Calculations on the gas-phase protolysis TaH3Cp2 + CH3CH2OH → TaH3(CH3CH2O)Cp + CpH with r²SCAN-D4//ωB97X-D3(BJ) (remark: the same calculation in ωB97M-V missed its lab check on activation energies; part of the path wasn't followed, so the barrier may be higher) yield an enthalpy barrier at 298 K with respect to the free reactants on the singlet potential energy surface of 107.7 kJ/mol. With HSE06, we obtain for an O atom (bonded to 4 Hf at 1.95 to 2.36 Å; 3.0 Å from the defect's centre; 2.7 Å into the monoclinic HfO2 from the interface) at an O vacancy (charge +2; 3.5 Å into the monoclinic HfO2 from the interface) in a stack of (001)-oriented monoclinic HfO₂ on amorphous SiO₂ (remark: one small model of the interface; atoms move off their sites; the defect has rebonded away from its first site) a ground-state IAO charge of O of -0.73 e.